Simulation summary

formula; space group; method; V/N [Å3/atom]
tetragonal HgCd₂S₂Te; I4̄m2; GGA-PBEsol; 27.8
rhombohedral Sn₂Pd₃Mg₂; R3m; GGA-PBEsol; 18.1
cubic Li₃K₅O₄; P4̄3m; r2SCAN meta-GGA; 17.6
rhombohedral Cr₃Ti₃Si₂; R32; GGA-PBEsol; 12.9
BaSb2P; C2/m; PET-OMAD-S (machine-learned potential); 31.1
monoclinic Bi₂SSeTe; P2₁/m; HSE06+D3; 30.4
Ir2NiO6; P42/mnm; r2SCAN meta-GGA; 10.2
monoclinic Ir₄Zn₄Cr; Cm; GGA-PBEsol; 13.5